Computed values

| formula | system | method | remark | +3/+2 CTL referenced to the VBM of amorphous In₃GaZn₂O₈ [eV] |
|---|---|---|---|---|
| oxygen vacancy with incorporated hydrogen near the interface between amorphous Al₂O₃ and the amorphous In₃GaZn₂O₈ beneath it | 1.3 Å into the amorphous In3GaZn2O8 from interface 1 | TASK | one site in one model; one charge is only metastable; the glass itself may hold the carrier; the passivant doesn't stay bonded at the defect; includes a wider rearrangement of the stack; the same calculation in HSE06 missed its lab check | 2.88 |